Simulation summary

Calculations on the (0001) face of ruthenium with one arsenic atom incorporated substitutionally in its first atomic layer with rev-vdW-DF2 (remark: this method missed its lab check on pure metals) yield a reaction energy of As-for-Ru substitution by AsH3 gas, with 3/2 H2(g) and solid Ru as by-products of -2.24 eV and an energy of segregation from the corresponding site 4.2 Å deep to this site (negative if favorable) of -2.27 eV. With r2SCAN+rVV10 on rescaled rev-vdW-DF2 geometries, we obtain for one Pt atom filling a monovacancy 2.1 Å beneath the Cu(111) surface (remark: the same calculation in rev-vdW-DF2 missed its lab check on pure metals) a formation energy of substitutional Pt on the Cu site (referenced to the elemental solids) of -0.51 eV and an energy of segregation from the corresponding site 4.1 Å deep to this site (negative if favorable) of 0.15 eV. Calculations on one F atom filling a monovacancy 2.2 Å beneath the Ir(111) surface with r2SCAN+rVV10 on rescaled rev-vdW-DF2 geometries (remark: the same calculation in rev-vdW-DF2 missed its lab check on pure metals) yield a F_Ir defect formation energy with chemical potentials fixed by gas-phase HF minus ½ H2 for F and the elemental solid for Ir of 4.09 eV and an energy of segregation from the corresponding site 4.4 Å deep to this site (negative if favorable) of -0.54 eV. Calculations on F substituting for one Ti atom 4.6 Å beneath the Si/Ti-terminated (131) surface of C54 TiSi2 (c > b > a cell setting, F does not stay on the site when relaxed) with BEEF-vdW on rescaled rev-vdW-DF2 geometries (remark: the same calculation in rev-vdW-DF2 missed its lab check on pure metals; a host atom moved far off its site) yield a F_Ti defect formation energy with chemical potentials fixed by gas-phase HF minus ½ H2 for F and the elemental solid for Ti of 4.43 eV. Calculations on Ti in place of one Si atom 4.4 Å below the Si-terminated tetragonal MoSi2(112) surface with rev-vdW-DF2 (remark: this method missed its lab check on pure metals) yield a formation energy of substitutional Ti on the Si site (referenced to the elemental solids) of 0.57 eV. With BEEF-vdW on rescaled rev-vdW-DF2 geometries, we obtain for one Ru atom filling a monovacancy 1.8 Å beneath the Rh(100) surface (remark: the same calculation in rev-vdW-DF2 missed its lab check on pure metals) a formation energy of substitutional Ru on the Rh site (referenced to the elemental solids) of -0.05 eV and an energy of segregation from the corresponding site 3.7 Å deep to this site (negative if favorable) of -0.12 eV. Calculations on Al/Co-terminated CoAl(110) with one Co atom 2.1 Å below the surface replaced by F (F moves off-site on relaxation) with BEEF-vdW on rescaled rev-vdW-DF2 geometries (remark: the same calculation in rev-vdW-DF2 missed its lab check on pure metals; metastable, as the impurity lies over 1 eV lower away from the site) yield a substitutional defect formation energy E_f (F source: gaseous HF − ½ H2, Co sink: ferromagnetic solid Co) of 2.07 eV and an energy of segregation from the corresponding site 4.1 Å deep to this site (negative if favorable) of -0.54 eV. Calculations on Ru_Nb in NbSi2(10-12) (Si-terminated, site depth 0.7 Å) with RPBE on rescaled rev-vdW-DF2 geometries (remark: the same calculation in rev-vdW-DF2 missed its lab check on pure metals) yield a formation energy of substitutional Ru on the Nb site (referenced to the elemental solids) of -0.20 eV and an energy of segregation from the corresponding site 4.1 Å deep to this site (negative if favorable) of -0.87 eV. Calculations on one copper atom incorporated on the cobalt sublattice of CoSi at 3.0 Å below the Co/Si-terminated (100) face with RPBE on rescaled rev-vdW-DF2 geometries (remark: the same calculation in rev-vdW-DF2 missed its lab check on pure metals; the clean slab may be magnetic) yield a ΔE for host + Cu(s) → host with Cu replacing one Co + Co(s, ferromagnetic) of 1.09 eV. With RPBE on rescaled rev-vdW-DF2 geometries, we obtain for Ti_Ru in RuAl(100) (Al-terminated, site depth 4.3 Å) (remark: the same calculation in rev-vdW-DF2 missed its lab check on pure metals) a formation energy of substitutional Ti on the Ru site (referenced to the elemental solids) of -0.09 eV. With rev-vdW-DF2, we obtain for one aluminum atom incorporated on the nickel sublattice of NiSi at 0.3 Å below the Ni/Si-terminated (111) face (axis convention b < a < c) (remark: this method missed its lab check on pure metals) a ΔE for host + Al(s) → host with Al replacing one Ni + Ni(s, ferromagnetic) of 0.77 eV and an energy of segregation from the corresponding site 4.0 Å deep to this site (negative if favorable) of -1.12 eV. With r2SCAN+rVV10 on rescaled rev-vdW-DF2 geometries, we obtain for substitutional Ta on one Si site 0.5 Å below the Si-terminated (112) surface of tetragonal WSi2 (remark: the same calculation in rev-vdW-DF2 missed its lab check on pure metals) a formation energy of substitutional Ta on the Si site (referenced to the elemental solids) of 1.16 eV and an energy of segregation from the corresponding site 4.4 Å deep to this site (negative if favorable) of -0.47 eV. Calculations on Ga in place of one Ni atom in the top plane of the ferromagnetic Ni(111) surface with r2SCAN+rVV10 on rescaled rev-vdW-DF2 geometries (remark: the same calculation in rev-vdW-DF2 missed its lab check on pure metals) yield a substitutional formation energy E_f (μ_Ga from gaseous GaH3 minus 3/2 H2, μ_Ni from ferromagnetic solid Ni) of -3.04 eV and an energy of segregation from the corresponding site 4.0 Å deep to this site (negative if favorable) of -0.53 eV. Calculations on S-substituted θ-CuAl2(001) (Al-terminated, one Al → S, site depth 2.3 Å) (S moves off-site on relaxation) with BEEF-vdW on rescaled rev-vdW-DF2 geometries (remark: the same calculation in rev-vdW-DF2 missed its lab check on pure metals; metastable, as the impurity lies over 1 eV lower away from the site) yield a formation energy of substitutional S on the Al site relative to H2S(g) − H2(g) and Al(s) of 0.69 eV and an energy of segregation from the corresponding site 4.7 Å deep to this site (negative if favorable) of 0.01 eV. Calculations on a single Mn_Mo defect on a site 0.7 Å under the stepped (321) surface of Mo with RPBE on rescaled rev-vdW-DF2 geometries (remark: the same calculation in rev-vdW-DF2 missed its lab check on pure metals) yield an energy of substituting a free manganese atom for molybdenum, with the removed atom going to solid molybdenum of -3.21 eV. With BEEF-vdW on rescaled rev-vdW-DF2 geometries, we obtain for one Ru-for-Sc substitution 2.6 Å deep in ScSi(010) with Sc termination (axes c < a < b) (remark: the same calculation in rev-vdW-DF2 missed its lab check on pure metals) a formation energy of substitutional Ru on the Sc site (referenced to the elemental solids) of 1.80 eV. Calculations on Hf in place of one Al atom 5.4 Å below the Al-terminated Al3Ti(110) surface with r2SCAN+rVV10 on rescaled rev-vdW-DF2 geometries (remark: the same calculation in rev-vdW-DF2 missed its lab check on pure metals) yield a formation energy of substitutional Hf on the Al site (referenced to the elemental solids) of 1.26 eV. With RPBE on rescaled rev-vdW-DF2 geometries, we obtain for I_Mo in Mo3Si(110) (Si-terminated, site depth 0.6 Å) (I moves off-site on relaxation) (remark: the same calculation in rev-vdW-DF2 missed its lab check on pure metals; metastable, as the impurity lies lower away from the site) an I_Mo defect formation energy with chemical potentials fixed by gas-phase HI minus ½ H2 for I and the elemental solid for Mo of 1.41 eV and an energy of segregation from the corresponding site 4.1 Å deep to this site (negative if favorable) of -4.24 eV. With r2SCAN+rVV10 on rescaled rev-vdW-DF2 geometries, we obtain for Mg_Ta in Al3Ta(110) (Al-terminated, site depth 4.0 Å) (remark: the same calculation in rev-vdW-DF2 missed its lab check on pure metals) a formation energy of substitutional Mg on the Ta site (referenced to the elemental solids) of 1.93 eV. Calculations on one B-for-Si substitution 4.6 Å deep in NiSi2(111) with Si termination with RPBE on rescaled rev-vdW-DF2 geometries (remark: the same calculation in rev-vdW-DF2 missed its lab check on pure metals) yield a reaction energy of B-for-Si substitution by BH3 gas, with 3/2 H2(g) and solid Si as by-products of 0.73 eV. Calculations on Cu_Ir in IrSi(011) (Si-terminated, site depth 0.6 Å) (axis convention b < a < c) with BEEF-vdW on rescaled rev-vdW-DF2 geometries (remark: the same calculation in rev-vdW-DF2 missed its lab check on pure metals) yield a formation energy of substitutional Cu on the Ir site (referenced to the elemental solids) of 0.71 eV and an energy of segregation from the corresponding site 3.5 Å deep to this site (negative if favorable) of -0.11 eV. With BEEF-vdW on rescaled rev-vdW-DF2 geometries, we obtain for Si/Ti-terminated TiSi(210) with one Ti atom 0.8 Å below the surface replaced by Al (axes b < c < a) (remark: the same calculation in rev-vdW-DF2 missed its lab check on pure metals) a formation energy of substitutional Al on the Ti site (referenced to the elemental solids) of 1.75 eV and an energy of segregation from the corresponding site 5.1 Å deep to this site (negative if favorable) of -0.94 eV. Calculations on one Ti-for-Si substitution 4.5 Å deep in CoSi2(111) with Si termination with rev-vdW-DF2 (remark: this method missed its lab check on pure metals; the thin clean slab is slightly more stable with its upper planes slid) yield a formation energy of substitutional Ti on the Si site (referenced to the elemental solids) of -0.21 eV and an energy of segregation from the corresponding site 6.1 Å deep to this site (negative if favorable) of 0.03 eV. Calculations on Pd-for-Ta substitution in amorphous Ta50Si20N30 (mean across local environments, one per site) with RPBE on r2SCAN geometries (remark: not checked against measurements; a learned potential made the glass) yield a substitutional defect formation energy (bulk Pd and bulk Ta reservoirs) of 0.90 eV. With rev-vdW-DF2, we obtain for Si in place of one N atom 0.8 Å below the N-terminated ε-TaN(10-11) surface (Si moves off-site on relaxation) (remark: this method missed its lab check on pure metals) a substitution energy (Si taken from solid Si, N returned to gaseous NH3 minus 3/2 H2) of 1.53 eV and an energy of segregation from the corresponding site 4.8 Å deep to this site (negative if favorable) of -4.23 eV. Calculations on Au on Cu's site in amorphous Cu50Ta50 (mean over sites) with RPBE on r2SCAN geometries (remark: not checked against measurements; a learned potential made the glass; only 2 sites gave a value) yield a substitutional defect formation energy (bulk Au and bulk Cu reservoirs) of -0.01 eV. Calculations on Al/Ir-terminated IrAl(110) with one Ir atom 2.3 Å below the surface replaced by Ru with rev-vdW-DF2 (remark: this method missed its lab check on pure metals) yield a formation energy of substitutional Ru on the Ir site (referenced to the elemental solids) of 0.37 eV and an energy of segregation from the corresponding site 4.4 Å deep to this site (negative if favorable) of 0.21 eV. With r2SCAN+rVV10 on rescaled rev-vdW-DF2 geometries, we obtain for Al in place of one Ni atom 0.2 Å below the Al/Ni-terminated NiAl(110) surface (remark: the same calculation in rev-vdW-DF2 missed its lab check on pure metals) a ΔE for host + Al(s) → host with Al replacing one Ni + Ni(s, ferromagnetic) of 0.39 eV and an energy of segregation from the corresponding site 4.2 Å deep to this site (negative if favorable) of -1.30 eV. Calculations on Cu_Ta in TaSi2(10-12) (Si-terminated, site depth 3.3 Å) with BEEF-vdW on rescaled rev-vdW-DF2 geometries (remark: the same calculation in rev-vdW-DF2 missed its lab check on pure metals) yield a formation energy of substitutional Cu on the Ta site (referenced to the elemental solids) of 2.77 eV and an energy of segregation from the corresponding site 4.2 Å deep to this site (negative if favorable) of -0.62 eV.